DFT results

- α-cristobalite SiO2(101) surface with 4.9 single silanol groups per nm², F atom (in F4P; bonded to P; F-P 1.55 Å; one of 2 alike) of reacted PF5 (split into F4HOP (with OH from the slab, with no bond to the surface) and F (on Si)), adsorption density 0.61 nm⁻²: r2SCAN ΔSCF on r2SCAN+rVV10 geometries (remark: its lab check passed, but had no case like this; other products may be lower) EB(F 1s) (adsorbate-free surface E_vac = 0, calibrated to one experimental line) 693.67 eV
- bare a-Al2O3, F atom (bonded to H, and to Al of the surface; donating an H bond to O) of intact adsorbed HF, adsorption density 0.90 nm⁻²: HSE06 ΔSCF on r2SCAN+rVV10 geometries (remark: its lab check passed, but had no case like this; one small patch, and a learned potential made the glass; at best metastable, as a reacted form is lower) EB(F 1s) (adsorbate-free surface E_vac = 0, calibrated to one experimental line) 692.50 eV
- hydroxylated monoclinic HfO2 (-111) facet with 2.3 terminal OH and 2.3 μ-OH groups per nm², F atom (bonded to 2 Hf of the surface) of reacted ClF3 (split into ClF2 (on Hf) and F (on Hf)), adsorption density 0.76 nm⁻²: PBEsol ΔSCF on r2SCAN+rVV10 geometries (remark: its lab check passed, but had no case like this; other products may be lower) EB(F 1s) (adsorbate-free surface E_vac = 0, calibrated to one experimental line) 689.84 eV